Computed values

DFT (PBEsol) predicts that B<sub>2</sub>CoFe (Pmn2<sub>1</sub>, No. 31) (-1.5% isotropic strain within the (010) plane) has a largest Co–ligand distance in the first coordination shell of 2.111 Å and a strain perpendicular to the (010) plane of 1.901 %.
DFT (PBEsol) predicts that Co<sub>5</sub>Pd (Amm2, No. 38) (+1.5% isotropic strain within the (001) plane) has a largest Co–ligand distance in the first coordination shell of 2.634 Å and a strain perpendicular to the (001) plane of -1.154 %.
r2SCAN meta-GGA predicts that Al<sub>6</sub>Co<sub>2</sub>RhRu<sub>3</sub> (Cmmm, No. 65) (+0.8% isotropic strain within the (001) plane) has a largest Co–ligand distance in the first coordination shell of 2.539 Å and a strain perpendicular to the (001) plane of -0.523 %.
DFT (PBEsol) gives CoGe<sub>2</sub>Ni<sub>3</sub>Si<sub>2</sub> (Pm, No. 6) (under uniaxial strain of -3% in the [010] direction) a largest Co–ligand distance in the first coordination shell of 2.820 Å and a mean strain normal to the load axis of 1.355 %.
DFT (PBE) predicts that Co<sub>2</sub>Fe<sub>3</sub>Ni (Cmmm, No. 65) (under uniaxial strain of -1% in the [010] direction) has a largest Co–ligand distance in the first coordination shell of 3.062 Å and a mean strain normal to the load axis of 0.396 %.
DFT-LDA gives CaCo<sub>2</sub>O<sub>4</sub> (Cmcm, No. 63) a largest Co–ligand distance in the first coordination shell of 2.055 Å.
DFT (PBEsol) predicts that CoFeMnNi (Pmmm, No. 47) (under uniaxial strain of -2% in the [100] direction) has a largest Co–ligand distance in the first coordination shell of 2.469 Å and a mean strain normal to the load axis of 0.743 %.
DFT (PBE) gives Co<sub>2</sub>O<sub>3</sub>Sr (Cmmm, No. 65) (-0.8% isotropic strain within the (010) plane) a largest Co–ligand distance in the first coordination shell of 1.906 Å and a strain perpendicular to the (010) plane of 0.560 %.
DFT (PBEsol) gives FeCoPtNi (Pmmm) (-2% uniaxial strain along [010]) a largest Co–ligand distance in the first coordination shell of 2.591 Å and a mean strain normal to the load axis of 0.788 %.
DFT (PBEsol) predicts that CoFe<sub>3</sub>MnNi<sub>3</sub> (Pmm2, No. 25) (9 GPa) has a largest Co–ligand distance in the first coordination shell of 2.797 Å and a change in cell volume of -4.592 %.
DFT (PBE) predicts that Co<sub>2</sub>Ge<sub>8</sub>Ni<sub>3</sub>Pd<sub>3</sub> (Pm, No. 6) (+1.6% isotropic strain within the (100) plane) has a largest Co–ligand distance in the first coordination shell of 3.026 Å and a strain perpendicular to the (100) plane of -1.775 %.
DFT (PBEsol) gives FeCoNi2 (Pmm2) (-1% biaxial strain in the (001) plane) a largest Co–ligand distance in the first coordination shell of 2.471 Å and a strain perpendicular to the (001) plane of 1.123 %.
DFT (PBEsol) gives Ag<sub>3</sub>Co (Pmm2, No. 25) (under uniaxial strain of +1.5% in the [100] direction) a largest Co–ligand distance in the first coordination shell of 2.798 Å and a mean strain normal to the load axis of -0.509 %.
DFT (PBEsol) gives Co<sub>5</sub>Fe<sub>3</sub> (Pmm2, No. 25) (-0.8% isotropic strain within the (010) plane) (remark: doubtful) a largest Co–ligand distance in the first coordination shell of 2.432 Å and a strain perpendicular to the (010) plane of 0.325 %.
r2SCAN meta-GGA gives Co<sub>3</sub>Ge<sub>2</sub>PtSi<sub>2</sub> (Pm, No. 6) (under uniaxial strain of -2% in the [001] direction) a largest Co–ligand distance in the first coordination shell of 2.877 Å and a mean strain normal to the load axis of 0.697 %.
r2SCAN meta-GGA predicts that ordered CoGe<sub>0.25</sub>Si<sub>0.75</sub> (P2<sub>1</sub>, No. 4) (under uniaxial strain of +3.6% in the [010] direction) has a largest Co–ligand distance in the first coordination shell of 2.448 Å and a mean strain normal to the load axis of -1.209 %.
DFT (PBEsol) predicts that CoNi3B2 (Fmm2) (+2% uniaxial strain along [001]) has a largest Co–ligand distance in the first coordination shell of 2.673 Å and a mean strain normal to the load axis of -0.584 %.
DFT (PBE) predicts that Co<sub>2</sub>NiRh (Pmm2, No. 25) (under uniaxial strain of -2.4% in the [010] direction) has a largest Co–ligand distance in the first coordination shell of 2.673 Å and a mean strain normal to the load axis of 0.691 %.
DFT (PBEsol) gives CoSiV (Pnma, No. 62) a largest Co–ligand distance in the first coordination shell of 2.256 Å.
DFT (PBEsol) gives Al<sub>3</sub>CoCu<sub>3</sub> (Imm2, No. 44) (+2.25% isotropic strain within the (100) plane) a largest Co–ligand distance in the first coordination shell of 2.721 Å.
DFT-LDA gives Co<sub>3</sub>Cu<sub>3</sub>La<sub>2</sub> (Pmmm, No. 47) (+1.2% isotropic strain within the (001) plane) a largest Co–ligand distance in the first coordination shell of 2.932 Å.
DFT (PBEsol) predicts that RuCo3Si8 (C2/m) (at 4.5 GPa) has a largest Co–ligand distance in the first coordination shell of 2.315 Å and a change in cell volume of -2.156 %.
DFT (PBEsol) gives CoIr<sub>3</sub> (Cmmm, No. 65) a largest Co–ligand distance in the first coordination shell of 2.677 Å.
DFT (PBE) gives MgCoO2 (Cm) (-0.5% biaxial strain in the (100) plane) a largest Co–ligand distance in the first coordination shell of 2.004 Å and a strain perpendicular to the (100) plane of 0.538 %.
DFT (PBE) gives CoMnNi<sub>2</sub> (Pmmm, No. 47) a largest Co–ligand distance in the first coordination shell of 2.556 Å.
DFT (PBEsol) gives CoGeNiSi (Pmc2<sub>1</sub>, No. 26) (under uniaxial strain of -1.5% in the [100] direction) a largest Co–ligand distance in the first coordination shell of 2.369 Å and a mean strain normal to the load axis of 0.625 %.
DFT (PBEsol) gives RuCo2Cu (Imm2) (-4.5% uniaxial strain along [010]) a largest Co–ligand distance in the first coordination shell of 2.587 Å and a mean strain normal to the load axis of 1.275 %.
DFT-LDA gives Co<sub>5</sub>Ru<sub>3</sub> (Pmm2, No. 25) (+1.5% isotropic strain within the (010) plane) a largest Co–ligand distance in the first coordination shell of 2.627 Å and a strain perpendicular to the (010) plane of -0.888 %.
DFT (PBEsol) predicts that CoHfW (Fmmm, No. 69) has a largest Co–ligand distance in the first coordination shell of 2.604 Å.
DFT (PBEsol) gives Co<sub>7</sub>Cu<sub>3</sub> (Amm2, No. 38) (under uniaxial strain of +2% in the [010] direction) a largest Co–ligand distance in the first coordination shell of 2.555 Å and a mean strain normal to the load axis of -0.588 %.
DFT (PBE) predicts that CoIr<sub>2</sub>Ni<sub>5</sub>Si<sub>8</sub> (Pm, No. 6) (3 GPa) has a largest Co–ligand distance in the first coordination shell of 2.835 Å and a change in cell volume of -1.596 %.
DFT (PBE) predicts that CoPt<sub>2</sub>Si<sub>4</sub>Ti (Pm, No. 6) (under uniaxial strain of -0.75% in the [010] direction) has a largest Co–ligand distance in the first coordination shell of 2.445 Å and a mean strain normal to the load axis of 0.265 %.